Crystal	Symmetry	System	Functional	Result
B1 ZnO	-	-	PBE+D3	E − EWZ 131.5 meV/atom
WS2	P21/c	-2% axial strain in the [001] direction	DFT-PBEsol	mean transverse strain ε_trans 0.262 %
PdHfSi4	F222	under 20 GPa pressure	DFT-PBEsol	cell length a 4.724 Å; lattice constant b 7.760 Å; lattice parameter c 8.777 Å; ρ 8.201 g/cm^3; mean NN distance 2.530 Å; avg. NN distance at the Hf site (10 neighbors) 2.628 Å
Sn2Ge5Si	Pm	+3% axial strain in the [100] direction	DFT-PBE	strain-induced change in total energy 6.376 meV/atom; uniaxial stress σ (positive in tension) 2.535 GPa